First-principles data

crystal & symmetry & method & remark & energy of mixing ΔE$_{mix}$ (reference states: Sn$_3$GeO$_8$ and Ti$_3$GeO$_8$, both in space group C2/m) [meV per atom] \\
\hline
triclinic Ge1 O8 Sn2 Ti1 & P$\bar{1}$ & GGA-PBE & doubtful: it includes the strain energy of another functional's geometry & 11.36 \\